Simulation summary

[r2SCAN+rVV10] organosilicate glass (SiCOH) with 25% of its bridges as Si-CH2-Si (Si32C16O48H32 model), one HF molecule, transition state with a closest contact of 1.99 Å between two H atoms, at the bottleneck of one cell, centered 2.26 Å from the nearest atom of the glass before insertion (remark: the glass is a bond-switching model): harmonic wavenumber of the guest with the glass held still (highest mode) = 3910 cm-1, harmonic wavenumber of the guest with the glass held still (2nd highest mode) = 500 cm-1, harmonic wavenumber of the guest with the glass held still (3rd highest mode) = 150 cm-1, harmonic wavenumber of the guest with the glass held still (4th highest mode) = 120 cm-1, harmonic wavenumber of the guest with the glass held still (5th highest mode) = 80 cm-1
[r2SCAN+rVV10] Si28B6P4O75 model of BPSG with three B and two P for every 14 Si, one He atom, transition state at the bottleneck of one simulation cell, in a ring of 4 Si, 1 B, 2 P and 7 O atoms, centered 2.03 Å from the nearest atom of the unperturbed glass, shortest contact He–O 2.33 Å (remark: the glass is a bond-switching model): harmonic wavenumber of the guest with the glass held still (highest mode) = 410 cm-1, harmonic wavenumber of the guest with the glass held still (2nd highest mode) = 360 cm-1